Simulation summary

HSE06 hybrid DFT gives an Ir interstitial defect (Irᵢ) in β-Si₃N₄ (charge 0, spin 1/2, about C1 symmetry, nucleus: Si with 4 N at 1.72 to 1.74 Å, 3.54 Å from the atom with the most spin) (remark: the isotropic part lacks core polarization) an isotropic hyperfine constant a(²⁹Si) of 2.30 MHz and a ²⁹Si anisotropic hyperfine parameter b (with A∥ = a + 2b) of -1.03 MHz.
r²SCAN on HSE06 geometries gives a pair made of a substitutional Cl impurity at the C site and a substitutional Ga impurity at the Si site (ClC–GaSi) in 4H-SiC (#186) (4H polytype, charge -1, spin 1/2, on the hexagonal site of C and the hexagonal site of Si, about C1 symmetry, nucleus: Si with 3 C at 1.83 to 1.84 Å, 1 Cl at 2.45 Å and 3 Si at 2.63 to 2.64 Å, with the most spin) (remark: the isotropic part lacks core polarization) an isotropic hyperfine constant a(²⁹Si) of -121 MHz and a ²⁹Si anisotropic hyperfine parameter b (with A∥ = a + 2b) of -41.7 MHz.
HSE06 hybrid DFT gives a pair made of a substitutional Au atom and a Li interstitial defect (Au_Si–Liᵢ) in Si (charge -1, spin 1/2, about C1 symmetry, nucleus: Si with 4 Si at 2.36 to 2.37 Å, 5.85 Å from the atom with the most spin) (remark: the isotropic part lacks core polarization) an isotropic hyperfine constant a(²⁹Si) of -24.4 MHz and a ²⁹Si anisotropic hyperfine parameter b (with A∥ = a + 2b) of -3.84 MHz.
r²SCAN on HSE06 geometries predicts that a substitutional Os impurity at the Si site (OsSi) in α-quartz SiO₂ (#154) (charge +2, spin 1, about C2 symmetry, nucleus: Si with 4 O at 1.58 to 1.72 Å, 3.27 Å from the atom with the most spin, mean of 2 alike) (remark: the ground state is unsure; the isotropic part lacks core polarization) has an isotropic hyperfine constant a(²⁹Si) of -4.60 MHz and a ²⁹Si anisotropic hyperfine parameter b (with A∥ = a + 2b) of -0.95 MHz.